[r2SCAN] CdCaOS [P6₃mc]: calculated min. direct gap = 2.220 eV
[DD-RSH-CAM] PbCd2ZnSe4 [Pm], +1.2% biaxial strain in the (001) plane: calculated min. direct gap = 2.244 eV
[DD-RSH-CAM+SOC] HfSn₂SiO₈ [Cmmm]: calculated min. direct gap = 5.579 eV
[WC] Be₇CdS₅Se₃ [P3m1]: calculated min. direct gap = 1.836 eV
[N12] NbTaAs₂O₁₀ [Amm2], at the lattice parameters of TaNbV₂O₁₀: calculated min. direct gap = 2.879 eV
[LDA] Al3GaO4 [P1], +1.2% uniaxial strain along [001]: calculated min. direct gap = 2.383 eV
[sX-LDA] silver lead bromide AgPbBr₃ [Pm]: calculated min. direct gap = 3.388 eV
[revPBE0] Zn₃Mg₃S₂Se₄ [Cm], ε_[010] = +1%, uniaxial: calculated min. direct gap = 3.787 eV
[B3LYP] NaLiTeO4 [I-4], +0.8% uniaxial strain along [110]: calculated min. direct gap = 5.092 eV, elastic strain energy = 0.079 meV per atom, stress along the uniaxial loading direction (positive for tension) = 0.190 GPa
[LC-ωPBE] Al₆BAs₇ [R3m] (remark: doubtful: the result may have an error that comes from the set-up or the analysis): calculated min. direct gap = 9.516 eV
[r2SCAN] Al₂PAs [P4̄m2], under biaxial strain of -2% in the (110) plane: calculated min. direct gap = 1.622 eV
[r2SCAN] thallium gold iodide TlAuI₂ [C2/m], ε_[001] = -0.5%, uniaxial: calculated min. direct gap = 2.508 eV